{"formula": "TaNb3C4", "sg": "R-3m", "xc": "PBEsol", "density of states within about 0.2 eV of the Fermi energy [states/eV per atom]": 0.358}
{"formula": "magnesia", "case": "(001) slab, thickness of about 8 Å, with substitution of the outermost Mg by Cu", "xc": "LDA", "density of states within about 0.2 eV of the Fermi energy [states/eV per atom]": 0.501}
{"formula": "(001)-oriented orthorhombic SnTi₃ surface", "case": "slab thickness = 9.5 Å", "xc": "PBE", "density of states within about 0.2 eV of the Fermi energy [states/eV per atom]": 1.434}
{"formula": "(0001)-oriented gallium surface", "sg": "No. 166", "case": "slab thickness = 18.4 Å", "xc": "rev-vdW-DF2", "density of states within about 0.2 eV of the Fermi energy [states/eV per atom]": 0.410}
{"formula": "(001)-oriented cadmium(II) oxide surface", "sg": "No. 225", "case": "slab thickness = 9.4 Å", "xc": "PBEsol", "density of states within about 0.2 eV of the Fermi energy [states/eV per atom]": 0.162}
{"formula": "(010)-oriented Si₄TiZr surface", "sg": "No. 38", "case": "slab thickness = 9.0 Å", "xc": "LDA", "density of states within about 0.2 eV of the Fermi energy [states/eV per atom]": 0.509}
{"formula": "BaCu2As2", "sg": "I4/mmm", "xc": "LDA", "density of states within about 0.2 eV of the Fermi energy [states/eV per atom]": 0.459}
{"formula": "monoclinic Bi₂Pd", "xc": "r²SCAN", "density of states within about 0.2 eV of the Fermi energy [states/eV per atom]": 0.347}